Formula, Space group, System, Theory, Remark, Total spin-up minus spin-down population of the Se atoms [electrons], Total spin-up minus spin-down population of the Si atoms [electrons], Total spin-up minus spin-down population of the Zn atoms [electrons]
diamond cubic elemental silicon, "Fd-3m, #227", "selenium-zinc pair (Se_Si–Zn_Si), +1 charge state, S = 1/2, symmetry close to Cs", PBEsol on HSE06 geometries, probably depends on the cell's size, 0.01, 0.92, 0.07